DFT results

Er2Cu3Si in Pmm2; r²SCAN; formation enthalpy -0.47 eV/atom